Computed values

LAK on r2SCAN geometries run on amorphous 4:2:3 indium-gallium-zinc oxide, In atom (bonded to 6 O at 2.08 to 2.58 Å), pristine, quenched model 3 (remark: such values missed their lab check, which had only other elements; a learned potential made the glass) finished: quadrupole coupling C_Q of ¹¹⁵In = -117 MHz
transition-state theory on r2SCAN+rVV10 run on bare Mo(110) slab, reaction MoO2Cl2 → MoO2Cl2* (between the inhibitors) at a full inhibitor layer of C6H6 (bound by C6H6 → C6H5* + ½ H2; 2.6 per nm²), 1.54 nm² periodic slab, gas held at 10 Pa (remark: not checked against measurements; from a constrained structure, not a true saddle; the inhibitors move aside, over an unknown barrier; the product can fall back, so it assumes a further step that takes 1 s; the top may be a constrained point on the way into the layer; with estimated vibrations) finished: log10 of the net rate per site in s⁻¹, ignoring competing reactions (250 °C) = 4.2, log10 of the net rate per site in s⁻¹, ignoring competing reactions (400 °C) = 1.5, log10 of the net rate per site in s⁻¹, ignoring competing reactions (550 °C) = -1.4
HSE06-D3(BJ)//r2SCAN+rVV10 run on chlorinated m-HfO2(-111) with 9.2 Cl/nm², reaction Hf(acac)* + Cl* + Hacac(g) → Hf(acac)2* + HCl(g) at a top Hf atom (originally bonded to 4 O and 3 Cl), surface area of 1.31 nm² per cell (remark: not checked against measurements; includes the strain of a crowded layer; may include a rearrangement of the surface) finished: reaction energy of the ligand's uptake = -0.41 eV
PBE0-D3(BJ) run on gas-phase reaction Si(OH)4 → Si(OH)3 + OH (remark: not checked against measurements) finished: bond dissociation enthalpy at 298 K = 549.4 kJ/mol, reaction entropy at 298 K and 1 bar = 172 J/(mol K)
HSE06 on r2SCAN geometries run on amorphous InGaZnO4 (cooled at 3 K/ps), In atom (bonded to 5 O and 1 H; to 6 O without the defect; 2.37 Å from the defect) at interstitial H (charge -1; as H on metal; nearest metals Zn at 1.8 Å, In at 2.0 Å, In at 2.4 Å, Ga at 2.7 Å and Ga at 2.7 Å) (remark: such values missed their lab check, which had only other elements; a learned potential made the glass; usually not the lowest form at this charge) finished: quadrupole coupling C_Q of ¹¹⁵In = 253 MHz
rev-vdW-DF2 run on alpha-WC finished: shortest C-C distance = 2.843 Å, shortest C-W distance = 2.203 Å, shortest W-W distance = 2.843 Å
PBEsol at r2SCAN's lattice run on 4H-SiC, antisite Si on the C sublattice adjacent to O in an interstitial position (Si_C–O_i), polytype 4H, defect charge 0, local symmetry C1 (remark: the structure changed as it relaxed) finished: mean distance from O to 2 Si neighbours (for the defect's O) = 1.621 Å, bond length Si-O (the 2nd shortest at the defect) = 1.637 Å
CCSD(T)//ωB97X-D3(BJ) run on the gas-phase dissociative electron attachment e⁻ + SH(NMe2) → S(NMe2)⁻ + H (remark: not checked against measurements) finished: thermochemical threshold energy at 0 K = 1.71 eV